Simulation summary

We ran r2SCAN+rVV10 on the reaction Si-O + HF → Si-F + H-O of one molecule with one Si-O bond in a-La2Si2O7 (at one 1.64 Å bond picked for a low product, with the attacked Si bonded to 4 O, and the leaving O to 1 Si and 2 La at angles of 96° and 108° to the bond, in the product) (remark: a learned potential made the glass; other bonds change too) and found that its distance from the attacked Si to the leaving O is 3.46 Å, its distance from the attacked Si to the molecule's F is 1.68 Å, its distance from the molecule's F to the transferred H is 3.68 Å and its distance from the leaving O to the transferred H is 0.98 Å.

We ran r2SCAN-D4//ωB97X-D3(BJ) on the gas-phase silylation Rh(Me-amd)(CO)2 + Si2H6 → Rh(SiH3)(CO)2 + SiH3N(C(CH3)(NCH3))(CH3) (Me-amd: N,N'-dimethylacetamidinate) (remark: not checked against measurements) and found that its reaction enthalpy at 298 K is 45.2 kJ/mol.

We ran DFT-r2SCAN on a Zn atom (bonded to 4 O at 1.97 to 2.06 Å) in amorphous gallium-zinc oxide (1:2 Ga:Zn) (no defects, quench #3) (remark: such values missed their lab check; a learned potential made the glass) and found that its quadrupole coupling C_Q of ⁶⁷Zn is 17.1 MHz and its field-gradient asymmetry η is 0.78.

We ran B3LYP-D4/C-PCM on the aqueous cleavage of the Si-O bond of Si(OH)2-O in the ring Si(OH)2O(SiH2O)4 (a cluster model of SiO2) by HF2⁻ with NH4⁺ (microsolvated by 3 additional H2O, c(preassociated etchant) = 1 mol/L, associative path) (remark: this method missed its lab check) and found that its Gibbs energy rise at 25 °C (between the two points that set ωB97M-V's barrier) is 46.5 kJ/mol.

When a freestanding (111) thin film (t = 3.95 nm) of Rh (space group Fm-3m) (18-atomic-layer film with current flowing along [10-1] at 300 K) is calculated with DFT-r2SCAN (remark: not checked against measurements; magnetic here, unlike the bulk, perhaps spuriously; functionals differ widely on its moments), the ballistic conductance per width (Fermi level shifted by -0.2 eV) is 96.9 G₀/nm, the ballistic conductance per width (Fermi level shifted by -0.1 eV) is 94.8 G₀/nm, the ballistic conductance per width (Fermi level shifted by +0.1 eV) is 94.1 G₀/nm and the ballistic conductance per width (Fermi level shifted by +0.2 eV) is 94.8 G₀/nm.

When O3 adsorbed on monolayer MoSe2 (freestanding) (adsorbed without dissociation, 0.66/nm²) is calculated with r2SCAN+rVV10 (remark: the gap nearly closes, so it's sensitive to the cell and method), the net Bader charge on the adsorbate is -0.18 e and the vacuum level shift on adsorption is 0.14 eV.

When the reaction Hf* + 4 F* + Zn(C2H5)2(g) → Hf vacancy + HfF3(C2H5)(g) + ZnF(C2H5)(g) at a top Hf atom (originally bonded to 6 F) on HfF4(-111) (1.78 nm² cell) is calculated with rev-vdW-DF2//r2SCAN+rVV10 (remark: r2SCAN+rVV10 missed its lab check on which materials etch), the overall reaction energy per atom removed is 3.35 eV.

We ran r2SCAN on HSE06 geometries on Ag_Ga in wurtzite GaN (charge -1, spin 1/2, about C3v symmetry, nucleus: Ga with 4 N at 1.88 to 1.96 Å, 3.87 Å from the atom with the most spin, mean of 6 alike) (remark: the isotropic part lacks core polarization; in a test radical the isotropic part was over 25% off the all-electron value) and found that its isotropic ⁶⁹Ga hyperfine coupling a is -8.89 MHz and its axial ⁶⁹Ga hyperfine coupling b (A∥ = a + 2b) is 0.33 MHz.

We ran r2SCAN ΔSCF on the nearest metal to an H on metal at an O vacancy holding two H (charge 0) in amorphous In-Ga-Zn oxide (In:Ga:Zn = 5:1:6) (remark: not checked against measurements; a learned potential made the glass; most sites include a lasting rearrangement of the glass) and found that its core-level In 3d binding-energy shift (relative to its element's mean in the defect-free film, mean over 4 sites where that is In) is 0.00 eV, its core-level In 3d binding-energy shift (relative to its element's mean in the defect-free film, lowest of 4 sites where that is In) is -0.17 eV, its core-level In 3d binding-energy shift (relative to its element's mean in the defect-free film, highest of 4 sites where that is In) is 0.11 eV and its scatter (1σ) of the core-level In 3d binding-energy shift (over 4 sites where that is In) is 0.13 eV.

We ran harmonic transition-state theory on rev-vdW-DF2 on the reaction Ru(C2H5)Cp(CO)2* → RuCp(CO)2* + C2H5* on Ru(10-15) precovered with 4.1 C2H5 per nm² (slab cell with a surface area of 1.69 nm²) (remark: this method missed its lab check on clean surfaces' barriers; any barrier to entering the layer is left out; may be too fast, as any rise to the separated fragments isn't counted) and found that its log10 of the reaction probability per collision from the gas (300 °C, if the layer doesn't block it) is 0.0.

When gaseous SePhCl⁻ (doublet, anion of: chloro(phenyl)selenium) is calculated with ωB97X-D3(BJ), the zero-point energy is 2.489 eV.

We ran r2SCAN ΔSCF on an O atom (neighbours Ga at 1.79 Å (which has 4 O), Ga at 1.92 Å (4 O), In at 2.10 Å (6 O); 3.71 Å from the defect) at an O vacancy holding one H (charge -1; as H on metal; the missing O was bonded to 1 In and 2 Ga; nearest metals Ga at 1.9 Å, Ga at 1.9 Å, Zn at 3.0 Å, Ga at 3.1 Å and Ga at 3.2 Å) in amorphous indium gallium zinc oxide with an atomic ratio of In:Ga:Zn = 1:2:1 (remark: not checked against measurements; a learned potential made the glass; it may ionize in a larger cell; metals trap two of the electrons, and in HSE06 such forms are almost never as stable as charge +1; includes a lasting rearrangement of the glass; without the cell's charged background, about 0.2 eV higher per unit of positive charge) and found that its core-level O 1s binding-energy shift (relative to its element's mean in the defect-free film) is -0.45 eV.

We ran DFT-r2SCAN on N at a vacancy trap on the Al sublattice of intermetallic Ni3Al (space group Pm-3m) (N coordinated to 5 Ni, one Ni atom shifted from its own site onto the Al sublattice) (remark: run without spin, though r2SCAN would give the crystal moments) and found that its Bader charge of N is -0.99 e and its Bader volume of N is 8.3 Å³.

We ran rev-vdW-DF2 on Mn on Pt's site in free-standing monolayer 1T-PtSe2 and found that its most stable charge with Fermi level in mid gap is 0.00 e.

We ran DFT-PBEsol on (Be, Sn) co-doped layered hexagonal AlN with 12.5% Be and 12.5% Sn on the cation sites, layers held flat (unstressed, disorder represented by a single Al36Be6Sn6N48 quasirandom cell) (remark: not checked against measurements) and found that its energy relative to the wurtzite phase is 247.1 meV per formula unit.

When the reaction chd* → cyclo[CH2CHCHCHCHCH]* + H* on Mo(110) precovered with 1.1 PhMe per nm² (1.75 nm² cell, chd: 1,3-cyclohexadiene) is calculated with optB88-vdW//rev-vdW-DF2 (remark: the same calculation in rev-vdW-DF2 missed its lab check on clean surfaces' barriers; the clean surface's cell may differ in width), the energy of the transition state less that on the clean surface, both relative to the gas is 0.06 eV.